Relaxed structures from a DFT study of these cases:
- Ti on Si's site with added H near the interface of nitrided SiO2 on the polar faces of 4H-SiC
- Ti on Si's site near the interface of nitrided SiO2 on the polar faces of 4H-SiC

They can include metastable forms and reference structures, such as a clean host or a free molecule. Learned potentials proposed many of the starting structures, and made any amorphous part.

A periodic cell (C83H4N13O62Si121Ti, charge -3), relaxed in r2SCAN:
284
Lattice="11.0972 0 0 -0.4268 11.089 0 -0.4669 -0.38 26.8402" pbc="T T T"
C 7.984 0.691 0.539
C 2.016 2.052 0.713
C 3.285 7.28 0.699
C 0.206 7.941 0.687
C 10.121 2.938 0.795
C 6.337 6.515 0.759
N 5 1.376 0.908
C 1.213 5.048 0.856
N 8.367 8.783 0.881
N 5.397 9.556 0.854
N 2.447 10.239 0.93
N 10.539 10.964 0.892
N 7.082 3.6 0.955
N 4.186 4.279 0.967
N 9.249 5.817 0.99
Si 9.72 1.136 1.31
Si 5.021 7.85 1.287
Si 1.99 8.541 1.336
Si 10.044 9.28 1.3
Si 7.091 10.008 1.256
Si 1.574 0.312 1.371
Si 6.68 1.889 1.356
Si 3.752 2.576 1.366
Si 0.755 3.328 1.424
Si 8.767 4.125 1.437
Si 5.84 4.772 1.437
Si 2.937 5.511 1.43
Si 8.049 7.072 1.407
Si 4.139 10.755 1.37
Si -0.16 6.24 1.469
C 1.576 0.373 3.245
C 9.678 1.124 3.208
C 6.705 1.852 3.239
C 4.989 7.767 3.198
C 1.989 8.491 3.228
C 10.122 9.227 3.203
C 7.126 10.024 3.179
C 4.141 10.726 3.249
C 3.709 2.583 3.253
C 0.742 3.325 3.287
C 8.825 4.082 3.295
C 5.852 4.823 3.296
C 2.877 5.558 3.29
C -0.125 6.28 3.312
C 7.971 7.05 3.272
Si 8.839 10.474 3.846
Si 6.274 0.135 3.869
Si 3.284 0.861 3.882
Si 0.298 1.589 3.883
Si 8.403 2.347 3.876
Si 5.424 3.086 3.895
Si 2.455 3.821 3.911
Si 10.539 4.556 3.914
Si 7.553 5.322 3.914
Si 4.58 6.052 3.906
Si 1.586 6.778 3.897
Si 9.681 7.529 3.897
Si 6.702 8.292 3.862
Si 3.706 9.002 3.863
Si 0.717 9.735 3.868
C 8.839 10.471 5.748
C 6.282 0.129 5.773
C 3.294 0.863 5.778
C 0.303 1.598 5.771
C 8.414 2.343 5.771
C 5.438 3.086 5.779
C 2.45 3.825 5.79
C 10.547 4.56 5.789
C 7.556 5.315 5.796
C 4.581 6.056 5.793
C 1.588 6.777 5.787
C 9.687 7.519 5.778
C 6.696 8.275 5.769
C 3.713 8.994 5.769
C 0.728 9.725 5.764
Si 1.585 0.36 6.4
Si 9.691 1.104 6.39
Si 6.712 1.85 6.413
Si 3.734 2.591 6.402
Si 0.733 3.328 6.4
Si 8.832 4.074 6.401
Si 5.852 4.815 6.421
Si 2.876 5.553 6.417
Si -0.129 6.292 6.404
Si 7.979 7.04 6.415
Si 4.995 7.778 6.422
Si 2.006 8.499 6.415
Si 10.117 9.24 6.397
Si 7.133 9.992 6.409
Si 4.147 10.722 6.41
C 1.587 0.357 8.28
C 9.688 1.102 8.261
C 6.708 1.856 8.303
C 3.743 2.597 8.27
C 0.729 3.338 8.269
C 8.826 4.082 8.273
C 5.847 4.815 8.311
C 2.878 5.553 8.297
C -0.136 6.299 8.281
C 7.978 7.037 8.308
C 4.991 7.775 8.316
C 2.003 8.496 8.303
C 10.116 9.235 8.273
C 7.132 9.99 8.304
C 4.147 10.721 8.3
Si 4.998 1.359 8.942
Si 2.037 2.095 8.87
Si 10.096 2.832 8.87
Si 7.131 3.585 8.939
Si 1.16 5.088 8.897
Si 9.266 5.798 8.933
Si 6.27 6.542 8.948
Si 0.291 8.015 8.944
Si 8.416 8.764 8.945
Si -0.559 10.955 8.918
Si 7.993 0.627 8.952
Si 4.143 4.314 8.957
Si 3.284 7.274 8.966
Si 5.423 9.496 8.961
Si 2.44 10.213 8.96
C 2.083 2.215 10.681
C 10.083 2.855 10.714
C 10.443 10.895 10.743
C 7.994 0.646 10.842
C 4.997 1.365 10.838
C 7.136 3.596 10.835
C 1.157 5.125 10.757
C 9.267 5.8 10.837
C 6.272 6.54 10.844
C 8.406 8.752 10.841
C 2.505 10.134 10.805
C 4.159 4.325 10.869
C 3.284 7.249 10.874
C 0.282 8.008 10.855
C 5.436 9.489 10.863
Si 0.731 3.347 11.174
Si 6.704 1.864 11.444
Si 8.865 4.06 11.442
Si 7.982 7.04 11.442
Si 9.79 1.133 11.455
Si 3.706 2.587 11.48
Si 5.866 4.822 11.48
Si 2.846 5.532 11.493
Si -0.122 6.284 11.486
Si 4.985 7.758 11.492
Si 1.988 8.501 11.481
Si 10.12 9.267 11.463
Si 7.138 10.008 11.456
Si 4.116 10.725 11.474
Ti 1.58 0.478 11.602
H 0.308 1.483 12.054
C 0.746 3.398 12.909
C 6.672 1.889 13.326
C 7.996 7.06 13.316
C 9.682 1.176 13.369
C 3.677 2.619 13.411
C 8.898 4.058 13.373
C 5.9 4.835 13.4
C 2.829 5.517 13.438
C 4.97 7.727 13.423
C 1.963 8.497 13.395
C 10.115 9.319 13.403
C 7.118 10.012 13.355
C 4.136 10.71 13.389
C -0.137 6.273 13.451
C 1.581 0.429 13.78
Si 0.355 1.85 13.889
Si 8.396 2.363 13.937
Si 2.211 3.76 13.934
Si -0.374 4.408 13.928
Si 7.655 5.332 13.924
Si 3.683 8.986 13.944
Si 6.257 0.156 13.955
Si 5.412 3.131 13.992
Si 9.675 7.596 13.96
Si 6.698 8.272 13.971
Si 8.81 10.562 13.954
Si 3.322 0.885 14.066
Si 4.551 5.972 14.051
Si 1.562 6.737 14.077
Si 0.713 9.766 14.129
C 0.725 3.357 15.229
H 6.711 8.258 15.456
O 8.393 2.207 15.593
O 7.922 5.45 15.557
O 3.488 8.907 15.58
O 8.581 10.729 15.611
N 6.338 0.406 15.714
O 3.7 0.984 15.697
O 4.561 5.693 15.71
N 9.506 7.757 15.692
N 5.416 3.116 15.77
N 1.62 6.76 15.883
N 0.736 9.378 15.885
Si 7.957 0.756 16.194
Si 5.117 1.478 16.312
H 0.707 3.344 16.32
Si 2.134 8.396 16.307
Si 8.968 6.31 16.436
Si 5.014 4.498 16.724
Si -0.62 8.736 16.731
O 10.321 5.423 16.755
Si 0.596 6.222 17.183
O 6.105 5.167 17.747
O 7.955 0.865 17.786
O 3.912 3.93 17.832
O 8.211 6.771 17.768
O 0.017 7.641 17.772
O 2.61 8.358 17.843
O 4.981 1.541 17.945
O 9.745 9.645 17.87
Si 6.864 6.348 18.528
O 1.152 5.622 18.623
Si 4.015 2.588 18.744
O 5.946 7.676 18.703
O 0.282 0.632 18.825
O 2.541 1.954 18.947
Si 10.006 10.457 19.227
Si 7.631 0.388 19.275
O 6.038 10.339 19.337
Si 2.472 8.824 19.36
O 2.067 10.39 19.363
Si 1.732 0.718 19.548
Si 5.536 8.839 19.75
O 9.011 -0.228 19.819
O 7.419 5.816 19.949
Si 0.673 6.362 20.02
O 3.948 8.782 20.017
O 7.399 1.734 20.142
O 10.128 6.214 20.127
O 1.438 7.816 20.115
O 4.603 2.822 20.229
O -0.378 9.801 20.572
Si 8.79 5.522 20.756
O 8.911 3.892 20.87
O 6.234 8.444 21.148
O 1.43 0.857 21.152
Si 7.904 2.706 21.345
O 1.17 5.635 21.391
Si 5.111 2.614 21.743
Si 0.213 10.678 21.826
O 6.534 3.382 21.908
O 5.43 1.07 22.146
O 8.559 6.137 22.223
O 7.605 10.414 22.167
O 8.639 1.831 22.496
Si 6.607 9.2 22.511
O 10.527 0.063 22.762
O 3.968 3.109 22.755
O 1.265 9.912 22.791
Si 8.969 0.328 23.011
Si 1.269 5.777 22.996
O 5.306 9.809 23.24
O 2.313 6.926 23.436
Si 5.283 0.239 23.534
O 1.821 4.371 23.542
Si 7.718 6.597 23.504
O 7.328 8.153 23.461
O 6.386 5.692 23.659
O -0.125 6.115 23.723
O 3.72 0.228 23.86
Si 3.167 3.654 24.043
Si 2.036 10.362 24.157
O 8.622 -0.001 24.568
O 4.572 7.307 24.63
O 6.153 0.865 24.76
O 4.19 4.673 24.767
Si 5.282 5.859 24.825
O 8.625 6.518 24.812
Si 2.98 7.518 24.782
O 2.579 9.058 24.908
O 1.498 0.131 25.109
O 2.627 2.522 25.055
Si 10.118 6.036 25.107
O -0.068 2.139 25.188
O 8.272 2.355 25.332
O 9.978 4.449 25.434
Si 7.607 0.854 25.533
Si 1.405 1.646 25.696
Si 9.732 2.896 25.832
O 2.533 6.698 26.107
O -0.289 7.139 26.103
O 6.11 5.884 26.195
H 0.796 4.674 26.607

A periodic cell (C83H4N13O62Si121Ti, charge -3), relaxed in r2SCAN:
284
Lattice="11.0972 0 0 -0.4268 11.089 0 -0.4669 -0.38 26.8402" pbc="T T T"
C 7.97 0.702 0.541
C 2.002 2.063 0.721
C 3.27 7.294 0.703
C 0.189 7.951 0.699
C 10.104 2.947 0.801
C 6.322 6.52 0.765
N 4.981 1.389 0.91
C 1.2 5.058 0.864
N 8.35 8.794 0.89
N 5.385 9.563 0.858
N 2.43 10.256 0.94
N 10.527 10.968 0.893
N 7.069 3.611 0.969
N 4.172 4.291 0.969
N 9.233 5.83 0.997
Si 9.71 1.141 1.314
Si 5.009 7.857 1.293
Si 1.979 8.555 1.344
Si 10.021 9.294 1.307
Si 7.077 10.022 1.27
Si 1.551 0.326 1.374
Si 6.664 1.892 1.362
Si 3.738 2.595 1.365
Si 0.739 3.336 1.436
Si 8.756 4.135 1.443
Si 5.822 4.785 1.444
Si 2.927 5.523 1.436
Si 8.03 7.084 1.411
Si 4.135 10.766 1.375
Si -0.176 6.247 1.478
C 9.665 1.137 3.217
C 6.693 1.863 3.244
C 4.977 7.781 3.207
C 1.979 8.5 3.233
C 10.108 9.243 3.212
C 7.113 10.034 3.193
C 1.559 0.383 3.252
C 3.696 2.596 3.257
C 0.729 3.339 3.297
C 8.813 4.095 3.301
C 5.836 4.837 3.303
C 2.863 5.569 3.299
C -0.14 6.296 3.32
C 7.958 7.06 3.279
C 4.126 10.74 3.253
Si 8.824 10.49 3.849
Si 6.262 0.148 3.87
Si 3.273 0.871 3.893
Si 0.284 1.606 3.885
Si 8.39 2.362 3.883
Si 5.418 3.096 3.9
Si 2.44 3.835 3.914
Si 10.527 4.572 3.916
Si 7.542 5.332 3.923
Si 4.567 6.069 3.906
Si 1.573 6.792 3.905
Si 9.671 7.544 3.907
Si 6.689 8.306 3.866
Si 3.695 9.017 3.867
Si 0.709 9.742 3.877
C 6.277 0.145 5.779
C 3.291 0.88 5.785
C 0.3 1.613 5.776
C 8.412 2.359 5.778
C 5.433 3.102 5.784
C 2.446 3.84 5.795
C 10.542 4.579 5.794
C 7.552 5.333 5.805
C 4.576 6.071 5.798
C 1.584 6.793 5.796
C 9.683 7.543 5.792
C 6.693 8.29 5.776
C 3.709 9.01 5.775
C 0.725 9.742 5.772
C 8.836 10.488 5.757
Si 1.58 0.376 6.404
Si 9.688 1.12 6.394
Si 6.707 1.867 6.413
Si 3.73 2.607 6.407
Si 0.726 3.345 6.399
Si 8.828 4.091 6.405
Si 5.847 4.831 6.426
Si 2.871 5.567 6.421
Si -0.133 6.311 6.41
Si 7.974 7.058 6.422
Si 4.99 7.793 6.426
Si 2.002 8.516 6.42
Si 10.115 9.262 6.412
Si 7.127 10.007 6.412
Si 4.142 10.737 6.415
C 1.578 0.372 8.287
C 9.68 1.116 8.269
C 6.702 1.871 8.302
C 3.737 2.611 8.275
C 0.717 3.354 8.267
C 8.818 4.098 8.281
C 5.839 4.829 8.317
C 2.87 5.564 8.305
C -0.143 6.316 8.29
C 7.972 7.054 8.318
C 4.984 7.786 8.322
C 1.995 8.507 8.309
C 10.113 9.262 8.299
C 7.121 10.002 8.31
C 4.138 10.734 8.307
Si -0.136 -0.102 8.95
Si 7.98 0.639 8.943
Si 4.993 1.373 8.944
Si 2.026 2.11 8.862
Si 10.087 2.845 8.867
Si 7.123 3.599 8.938
Si 1.151 5.101 8.897
Si 9.259 5.813 8.934
Si 4.136 4.323 8.969
Si 6.263 6.554 8.954
Si 3.277 7.284 8.968
Si 0.284 8.033 8.952
Si 8.409 8.782 8.952
Si 5.412 9.508 8.97
Si 2.429 10.226 8.959
C 2.052 2.233 10.665
C 10.075 2.848 10.722
C 10.876 -0.116 10.797
C 7.964 0.651 10.839
C 5.005 1.379 10.832
C 7.131 3.607 10.838
C 1.144 5.135 10.766
C 9.26 5.81 10.84
C 8.403 8.772 10.849
C 2.486 10.13 10.815
C 4.15 4.322 10.879
C 6.267 6.55 10.853
C 3.275 7.255 10.879
C 0.267 8.031 10.867
C 5.416 9.498 10.871
Si 0.72 3.363 11.159
Si 9.701 1.136 11.436
Si 6.687 1.88 11.447
Si 8.857 4.071 11.437
Si 7.978 7.054 11.444
Si 3.679 2.559 11.508
Si 5.853 4.827 11.483
Si 2.845 5.532 11.493
Si -0.134 6.3 11.487
Si 4.978 7.767 11.498
Si 1.981 8.492 11.495
Si 10.11 9.309 11.482
Si 7.117 10.009 11.462
Si 4.099 10.752 11.503
Ti 1.647 0.474 11.604
H 3.216 0.893 12.186
C 0.747 3.299 12.896
C 9.722 1.178 13.346
C 6.681 1.891 13.331
C 7.999 7.063 13.319
C 8.899 4.058 13.364
C 5.909 4.842 13.406
C 2.818 5.517 13.438
C -0.135 6.259 13.448
C 4.969 7.724 13.432
C 1.96 8.5 13.409
C 10.12 9.316 13.418
C 7.125 10.015 13.362
C 4.162 10.696 13.422
C 3.701 2.667 13.456
C 1.556 0.426 13.808
Si 8.41 2.362 13.927
Si 2.215 3.753 13.921
Si -0.372 4.385 13.896
Si 7.659 5.335 13.927
Si 6.267 0.157 13.97
Si 3.327 0.899 14.038
Si 0.352 1.83 13.981
Si 5.429 3.145 14.014
Si 9.677 7.59 13.966
Si 6.699 8.272 13.978
Si 3.687 8.983 13.961
Si 8.82 10.56 13.951
Si 4.549 5.968 14.055
Si 1.558 6.736 14.084
Si 0.711 9.766 14.154
C 0.719 3.368 15.219
H 6.716 8.261 15.463
O 8.42 2.207 15.58
O 7.927 5.446 15.558
O 3.49 8.889 15.595
O 8.596 10.743 15.606
N 6.352 0.414 15.726
O 3.709 0.992 15.687
O 4.551 5.682 15.711
N 9.511 7.75 15.697
N 5.445 3.119 15.79
N 1.613 6.748 15.889
N 0.74 9.368 15.906
Si 7.97 0.765 16.198
Si 5.118 1.478 16.317
H 0.693 3.373 16.309
Si 2.135 8.381 16.321
Si 8.971 6.303 16.442
Si 5.015 4.497 16.734
Si -0.621 8.729 16.744
O 10.322 5.413 16.759
Si 0.592 6.216 17.196
O 7.974 0.882 17.788
O 3.907 3.926 17.832
O 6.095 5.181 17.756
O 8.21 6.768 17.77
O 0.009 7.632 17.785
O 2.61 8.331 17.855
O 9.737 9.639 17.876
O 4.978 1.539 17.95
Si 6.86 6.361 18.533
O 1.145 5.617 18.636
Si 4.008 2.584 18.744
O 5.946 7.693 18.697
O 0.27 0.631 18.824
O 2.533 1.948 18.937
Si 9.996 10.455 19.233
Si 7.629 0.399 19.274
O 2.053 10.383 19.346
O 6.032 10.355 19.325
Si 2.468 8.82 19.366
Si 1.724 0.713 19.541
Si 5.534 8.855 19.746
O 9 -0.23 19.822
O 7.41 5.834 19.957
Si 0.664 6.364 20.032
O 3.945 8.795 20.02
O 7.395 1.743 20.141
O 10.119 6.223 20.133
O 1.435 7.815 20.125
O 4.586 2.823 20.231
O -0.387 9.802 20.576
Si 8.78 5.534 20.764
O 8.898 3.903 20.87
O 1.429 0.853 21.146
O 6.236 8.462 21.142
Si 7.892 2.716 21.347
O 1.155 5.636 21.402
Si 5.096 2.621 21.746
Si 0.205 10.684 21.829
O 6.518 3.391 21.905
O 5.419 1.078 22.147
O 8.55 6.144 22.231
O 7.595 10.427 22.174
O 8.627 1.844 22.499
Si 6.599 9.212 22.511
O 10.518 0.082 22.758
O 3.954 3.118 22.757
O 1.252 9.919 22.798
Si 8.96 0.342 23.017
Si 1.255 5.785 23.007
O 5.291 9.816 23.233
O 2.297 6.938 23.439
Si 5.272 0.246 23.534
Si 7.706 6.607 23.51
O 7.315 8.162 23.46
O 1.808 4.38 23.552
O 6.375 5.7 23.664
O -0.139 6.125 23.734
O 3.709 0.238 23.86
Si 3.155 3.661 24.049
Si 2.025 10.373 24.162
O 8.617 0.014 24.574
O 4.559 7.314 24.627
O 6.146 0.869 24.758
O 4.179 4.68 24.77
Si 5.269 5.868 24.829
O 8.611 6.533 24.819
Si 2.967 7.528 24.785
O 2.571 9.07 24.913
O 1.485 0.142 25.111
O 2.617 2.529 25.059
Si 10.102 6.047 25.118
O -0.077 2.156 25.201
O 8.257 2.367 25.333
O 9.96 4.46 25.441
Si 7.597 0.865 25.54
Si 1.395 1.655 25.703
Si 9.716 2.907 25.84
O 2.518 6.711 26.11
O -0.306 7.149 26.115
O 6.092 5.894 26.199
H 0.781 4.685 26.614

A periodic cell (C83H4N13O62Si121Ti, charge -2, net moment 1 μB), relaxed in r2SCAN:
284
Lattice="11.0972 0 0 -0.4268 11.089 0 -0.4669 -0.38 26.8402" pbc="T T T"
C 7.984 0.709 0.533
C 2.023 2.066 0.707
C 6.336 6.525 0.75
C 3.284 7.295 0.689
C 0.206 7.956 0.679
C 10.127 2.947 0.788
N 5.001 1.384 0.91
C 1.212 5.066 0.853
N 8.372 8.793 0.876
N 5.402 9.572 0.856
N 2.447 10.256 0.93
N 10.541 10.978 0.886
N 7.09 3.616 0.956
N 4.189 4.292 0.961
N 9.247 5.833 0.991
Si 9.727 1.141 1.307
Si 6.677 1.91 1.346
Si 5.023 7.861 1.284
Si 1.991 8.558 1.331
Si 10.043 9.296 1.295
Si 7.1 10.013 1.254
Si 1.574 0.33 1.361
Si 3.755 2.595 1.361
Si 0.761 3.34 1.423
Si 8.772 4.144 1.427
Si 5.838 4.785 1.432
Si 2.941 5.522 1.425
Si 8.045 7.084 1.402
Si 4.136 10.765 1.361
Si -0.161 6.258 1.462
C 1.575 0.385 3.24
C 9.68 1.141 3.202
C 6.707 1.863 3.228
C 3.71 2.598 3.248
C 4.99 7.78 3.192
C 1.989 8.504 3.22
C 10.122 9.246 3.2
C 7.125 10.036 3.175
C 4.139 10.74 3.24
C 0.742 3.342 3.281
C 8.826 4.096 3.285
C 5.852 4.838 3.291
C 2.879 5.572 3.284
C -0.122 6.296 3.304
C 7.976 7.065 3.268
Si 8.834 10.494 3.846
Si 6.273 0.148 3.878
Si 3.284 0.876 3.891
Si 0.297 1.611 3.884
Si 8.403 2.361 3.886
Si 5.425 3.098 3.894
Si 2.45 3.837 3.911
Si 10.542 4.57 3.918
Si 7.553 5.337 3.92
Si 4.579 6.07 3.907
Si 1.588 6.793 3.909
Si 9.687 7.545 3.904
Si 6.696 8.305 3.862
Si 3.707 9.014 3.867
Si 0.719 9.746 3.874
C 8.832 10.487 5.742
C 6.272 0.145 5.771
C 3.287 0.88 5.774
C 0.296 1.614 5.764
C 8.407 2.36 5.768
C 5.433 3.103 5.77
C 2.444 3.842 5.784
C 10.541 4.579 5.785
C 7.553 5.333 5.792
C 4.575 6.07 5.788
C 1.584 6.797 5.79
C 9.684 7.541 5.779
C 6.691 8.289 5.761
C 3.707 9.011 5.765
C 0.724 9.743 5.761
Si 1.578 0.377 6.408
Si 9.685 1.12 6.394
Si 6.703 1.868 6.415
Si 3.73 2.608 6.403
Si 0.727 3.345 6.402
Si 8.829 4.091 6.407
Si 5.849 4.831 6.423
Si 2.869 5.568 6.423
Si -0.131 6.31 6.415
Si 7.976 7.058 6.42
Si 4.99 7.792 6.423
Si 2.002 8.521 6.427
Si 10.114 9.263 6.409
Si 7.126 10.006 6.41
Si 4.136 10.737 6.42
C 1.58 0.379 8.275
C 9.681 1.118 8.255
C 6.701 1.872 8.293
C 3.742 2.614 8.258
C 0.723 3.353 8.259
C 8.823 4.098 8.269
C 5.846 4.831 8.302
C 2.871 5.567 8.296
C -0.136 6.316 8.283
C 7.978 7.054 8.303
C 4.988 7.787 8.305
C 2.001 8.521 8.308
C 10.116 9.263 8.282
C 7.124 10.001 8.293
C 4.134 10.735 8.302
Si -0.131 -0.1 8.944
Si 7.981 0.639 8.935
Si 4.989 1.373 8.94
Si 2.034 2.112 8.87
Si 10.094 2.846 8.87
Si 7.13 3.599 8.938
Si 1.154 5.094 8.907
Si 9.264 5.813 8.935
Si 6.27 6.557 8.947
Si 8.416 8.782 8.947
Si 4.142 4.329 8.953
Si 3.279 7.292 8.965
Si 0.29 8.036 8.952
Si 5.414 9.508 8.958
Si 2.421 10.246 8.993
C 2.08 2.243 10.662
C 10.082 2.851 10.711
C 10.875 -0.109 10.777
C 7.956 0.647 10.817
C 4.984 1.376 10.829
C 7.139 3.604 10.828
C 1.148 5.125 10.77
C 9.268 5.81 10.829
C 6.278 6.554 10.836
C 8.414 8.774 10.837
C 4.165 4.343 10.856
C 3.277 7.271 10.861
C 0.279 8.034 10.851
C 5.422 9.494 10.851
C 2.46 10.199 10.851
Si 0.726 3.349 11.202
Si 9.691 1.141 11.433
Si 6.685 1.875 11.44
Si 8.872 4.068 11.444
Si 7.991 7.054 11.439
Si 3.703 2.611 11.461
Si 5.871 4.832 11.475
Si 2.848 5.547 11.485
Si -0.123 6.302 11.487
Si 4.982 7.762 11.489
Si 1.984 8.529 11.489
Si 10.131 9.31 11.469
Si 7.122 10.005 11.452
Si 4.109 10.732 11.475
Ti 1.535 0.584 11.73
C 0.737 3.193 12.934
C 9.713 1.151 13.308
C 6.686 1.881 13.311
C 8.008 7.052 13.306
C 7.118 9.998 13.338
C 3.694 2.597 13.394
C 8.917 4.047 13.366
C 5.912 4.829 13.387
C 2.837 5.497 13.4
C -0.121 6.247 13.425
C 4.975 7.718 13.411
C 1.973 8.476 13.393
C 10.137 9.312 13.402
C 4.148 10.707 13.387
C 1.629 0.401 13.81
Si 6.269 0.151 13.948
Si 8.43 2.336 13.904
Si 2.218 3.732 13.893
Si -0.325 4.359 13.901
Si 7.671 5.32 13.921
Si 3.688 8.975 13.941
Si 8.818 10.554 13.933
Si 5.43 3.12 13.98
Si 4.553 5.959 14.032
Si 9.695 7.58 13.952
Si 6.704 8.261 13.963
Si 3.343 0.873 14.099
Si 1.574 6.709 14.068
Si 0.744 9.748 14.149
Si 0.337 1.751 14.29
C 0.863 3.533 15.243
H 6.714 8.251 15.446
H -0.12 1.126 15.582
O 8.411 2.183 15.556
O 7.921 5.447 15.55
O 3.501 8.891 15.574
O 8.546 10.682 15.582
N 6.348 0.407 15.704
O 3.721 0.988 15.716
O 4.557 5.685 15.687
N 9.521 7.745 15.68
N 5.429 3.119 15.755
N 1.631 6.737 15.869
N 0.756 9.351 15.892
Si 7.974 0.741 16.176
Si 5.144 1.484 16.314
H 0.899 3.631 16.33
Si 2.15 8.366 16.304
Si 8.971 6.303 16.43
Si 5.015 4.499 16.71
Si -0.605 8.718 16.73
O 10.313 5.408 16.751
Si 0.602 6.191 17.167
O 6.101 5.174 17.733
O 7.972 0.863 17.768
O 3.914 3.926 17.815
O 8.209 6.778 17.755
O 0.029 7.614 17.763
O 2.636 8.316 17.837
O 5.015 1.556 17.947
O 9.763 9.631 17.865
Si 6.863 6.353 18.515
O 1.157 5.6 18.614
Si 4.024 2.59 18.731
O 5.943 7.679 18.694
O 0.277 0.636 18.836
O 2.558 1.937 18.931
Si 10.009 10.451 19.22
Si 7.638 0.385 19.255
Si 2.478 8.81 19.343
O 6.037 10.345 19.32
O 2.055 10.37 19.32
Si 1.74 0.705 19.527
Si 5.535 8.846 19.735
O 9.008 -0.246 19.808
O 7.421 5.821 19.938
Si 0.678 6.355 20.001
O 3.949 8.791 20.017
O 7.408 1.728 20.132
O 10.134 6.214 20.119
O 1.445 7.806 20.106
O 4.599 2.836 20.223
O -0.379 9.794 20.571
Si 8.794 5.523 20.738
O 8.916 3.893 20.855
O 1.465 0.835 21.142
O 6.238 8.455 21.136
Si 7.911 2.706 21.327
O 1.175 5.631 21.382
Si 5.117 2.621 21.728
Si 0.223 10.674 21.812
O 6.542 3.38 21.899
O 5.424 1.074 22.137
O 8.565 6.131 22.213
O 7.613 10.42 22.17
O 8.645 1.841 22.491
Si 6.612 9.207 22.496
O 10.544 0.078 22.755
O 3.985 3.12 22.757
O 1.26 9.904 22.798
Si 8.985 0.338 22.994
Si 1.281 5.78 22.979
O 5.313 9.814 23.237
O 2.331 6.925 23.43
Si 5.282 0.242 23.518
O 1.827 4.378 23.546
Si 7.724 6.604 23.484
O 7.328 8.157 23.45
O 6.391 5.699 23.658
O -0.107 6.128 23.722
O 3.723 0.226 23.867
Si 3.179 3.665 24.035
Si 2.035 10.361 24.152
O 8.64 0.023 24.565
O 4.58 7.32 24.657
O 6.151 0.871 24.753
O 4.194 4.685 24.776
Si 5.29 5.868 24.82
O 8.63 6.531 24.8
Si 2.983 7.523 24.775
O 2.571 9.06 24.921
O 1.504 0.137 25.114
O 2.643 2.535 25.059
Si 10.122 6.053 25.088
O -0.056 2.162 25.197
O 8.269 2.374 25.334
O 9.981 4.47 25.445
Si 7.607 0.869 25.506
Si 1.419 1.656 25.679
Si 9.733 2.914 25.816
O 2.531 6.704 26.107
O -0.292 7.153 26.103
O 6.122 5.886 26.194
H 0.793 4.692 26.604
